Simulation summary

Compound & Space group & Functional & Result \\
\hline
Ag₄La₅Pt & P4/mmm & DFT (r2SCAN) & reflectance at 450 nm 45 %; reflectance at 550 nm 54 %; reflectance at 633 nm 47 %; reflectance at 650 nm 48 % \\
AlGa₄Mn & I4/mcm & DFT (r2SCAN) & stiffness coefficient c11 102 GPa; stiffness coefficient c12 63.5 GPa; stiffness coefficient c13 40.8 GPa; stiffness coefficient c33 150 GPa; stiffness coefficient c44 32.2 GPa; stiffness coefficient c66 38.2 GPa \\
Au₇Cu₃Pd & P3m1 & DFT (r2SCAN) & nearest-neighbour Pd–Cu distance 2.59 Å; nearest-neighbour Cu–Au distance 2.62 Å \\
La3Pd4Ga4 & Immm & DFT (r2SCAN) & PDOS(EF) of lanthanum 5d orbitals per eV per atom of La 0.88; PDOS(EF) of lanthanum 4f orbitals per eV per atom of La 0.10; PDOS(EF) of palladium 4d orbitals per eV per atom of Pd 0.29; PDOS(EF) of gallium 4s orbitals per eV per atom of Ga 0.037; PDOS(EF) of gallium 4p orbitals per eV per atom of Ga 0.69 \\
K2CeCdO4 & P2/m & r2SCAN with spin–orbit coupling & VB spin splitting 0.00 meV; k-linear spin-splitting coefficient of the valence band 0.00 eV Å; conduction-band spin splitting 0.00 meV; linear spin-splitting coefficient of the conduction band 0.00 eV Å \\
Ca₃Mn₇O₂₄Sr₅Ti & Cm & r2SCAN+U & electron mass parallel to the c-axis 0.33 m_0; electron effective mass me* along the a direction 0.62 m_0; electron m* (∥ b) 0.63 m_0 \\
O₆PbSr₄ & R-3c & DFT (r2SCAN) & electron band mass 0.43 m_0 \\
CrIrNi₆ & I4/mmm & DFT (r2SCAN) & magnetic moment 0.1 μB/atom \\
AuMg₂Ni₂Zn₅ & P4/mbm & DFT (r2SCAN) & nickel 3d occupation number per atom 9.2; occupied Ni 3d band centre relative to EF -1.88 eV; gold 5d occupation number per atom 9.8; occupied Au 5d band centre relative to EF -5.29 eV; zinc 3d occupation number per atom 10; occupied Zn 3d band centre relative to EF -7.78 eV \\
Ca2YCu9 & R-3m & DFT (r2SCAN) & unscreened plasma energy of the conduction electrons 4.18 eV; smallest principal value of unscreened ħω_p 4.00 eV; lowest plasmon energy ħω_pl 9.43 eV; localized surface plasmon resonance quality factor −ε1/ε2 at 633 nm 0.83; solar absorptance at zero transmittance 28 %; daylight transmittance of a 10 nm film 38 % \\
FeMg₁₄O₁₆Zn & Pmmm & r2SCAN+U & nearest-neighbour Mg–O distance 2.06 Å; nearest-neighbour Zn–O distance 2.08 Å; nearest-neighbour Fe–O distance 2.10 Å \\
Al₁₁FeLa & C2/m & DFT (r2SCAN) & maximum sphere-projected spin moment 1.89 μ_B \\